With HSE06 hybrid DFT, we obtain for Tl6InAs3 in P21/m a calculated energy band gap of 0.0 eV.